Simulation summary

S3SeZn4 (P3m1, No. 156), +1.5% biaxial strain in the (0001) plane / AM05 / elastic strain energy: 4.032 meV atom⁻¹ / average in-plane normal stress (+ tensile, − compressive): 1.944 GPa
CN2Ta2W (Amm2, No. 38), +3% uniaxial strain along [010] / PBE / mean atomic volume: 11.7 Å³ per atom
InGaN2 (P3m1), -3% biaxial strain in the (11-20) plane / PET-OMAD-S (machine-learned potential) / elastic strain energy: 20.42 meV atom⁻¹ / average in-plane normal stress (+ tensile, − compressive): -8.016 GPa
CMo3NTa (Cm, No. 8), +1.5% biaxial strain in the (001) plane / r2SCAN / a-axis length: 10.21 Å / length of lattice vector b: 2.990 Å / lattice constant c: 5.099 Å / mass per unit volume: 10.74 g/cm3 / mean nearest-neighbour (NN) spacing: 2.119 Å / shortest C nearest-neighbour distance: 2.121 Å
MoReS2Se2 (Cm, No. 8), -0.8% biaxial strain in the (100) plane / PBE+D3(BJ) / density of states within about 0.2 eV of the Fermi energy: 0.405 states/eV per atom / elastic strain energy: 1.402 meV atom⁻¹ / average in-plane normal stress (+ tensile, − compressive): -1.503 GPa
Pb9Si (R3m, No. 160) / PET-OMAD-S (machine-learned potential) / mean atomic volume: 39.0 Å³ per atom
FeNi3Pd3Pt (P-4m2, No. 115), +2.25% shear strain between [001] and [100] / EAM (force field) / elastic strain energy: 1.624 meV atom⁻¹ / shearing stress: 1.780 GPa
HfTi3V2N6 (Pmm2) / WC / density of states within about 0.4 eV of the Fermi energy: 0.558 states/eV per atom